Simulation summary

Crystal, System, Method, Remark, Result
oxygen vacancy in low-density amorphous InGaZnO4 (5.53 g/cm³), "168-atom model no. 7, EF = E_CBM, chemical potential from ½O2", DD-PBE0, a learned potential made the glass; not checked against measurements; corrected for the glass's own relaxation, formation energy at the most stable site (charge 0) 2.51 eV
interstitial H in amorphous In-Zn oxide (In:Zn = 2:1), "168-atom sample no. 7, Fermi level at the conduction band minimum, against ½H2", r2SCAN, a learned potential made the glass; not checked against measurements, "formation energy at the most stable site (charge +1) -1.61 eV; formation energy at the most stable site (charge -1, counting only the hydride at -1) 1.07 eV"
H at an interstitial site in amorphous In-Ga-Zn oxide (In:Ga:Zn = 1:1:2 at. ratio), "162-atom model no. 7, EF = E_CBM, chemical potential from ½H2", HSE06 (relaxed in HSE06), a learned potential made the glass; not checked against measurements, "formation energy at the most stable site (charge -1, counting only the hydride at -1) 0.51 eV"
interstitial H in amorphous In-Zn-O with an In/Zn atomic ratio of 1/3, "153-atom model no. 6, EF = E_CBM, chemical potential from ½H2", HSE06 (relaxed in HSE06), a learned potential made the glass; not checked against measurements; includes a lasting rearrangement of the glass, "formation energy at the most stable site (charge -1, as a hydroxyl beside two trapped electrons) 0.91 eV"
interstitial H in amorphous Ga-Zn-O with an Ga/Zn atomic ratio of 1/1, "162-atom model no. 8, EF = E_CBM, chemical potential from ½H2", HSE06, a learned potential made the glass; not checked against measurements, "formation energy at the most stable site (charge +1) -0.48 eV; formation energy at the most stable site (charge -1, counting only the hydride at -1) 0.43 eV; formation energy at the most stable site (charge -1, as a hydroxyl beside two trapped electrons) 0.60 eV"
interstitial H in amorphous In-Ga-Zn oxide (In:Ga:Zn = 3:1:2), "168-atom sample no. 7, Fermi level at the conduction band minimum, against ½H2", HSE06, a learned potential made the glass; not checked against measurements; includes a lasting rearrangement of the glass, "formation energy at the most stable site (charge -1, as a hydroxyl beside two trapped electrons) -0.01 eV"
interstitial H in amorphous In-Ga-O with an In/Ga atomic ratio of 3/1, "180-atom model no. 4, EF = E_CBM, chemical potential from ½H2", HSE06 (relaxed in HSE06), a learned potential made the glass; not checked against measurements, "formation energy at the most stable site (charge +1) -1.17 eV; formation energy at the most stable site (charge -1, counting only the hydride at -1) 0.96 eV; formation energy at the most stable site (charge -1, as a hydroxyl beside two trapped electrons) 0.52 eV"
oxygen vacancy in amorphous indium–zinc oxide (In:Zn atomic ratio 1:2), "156-atom model no. 1, EF = E_CBM, chemical potential from ½O2", DD-PBE0, a learned potential made the glass; not checked against measurements, formation energy at the most stable site (charge +2) 2.26 eV; formation energy at the most stable site (charge 0) 2.65 eV